Simulation summary

DFT (r2SCAN) predicts that TiTa4Ge3 [I4/mcm] has an average volume per atom of 16.3 A^3/atom.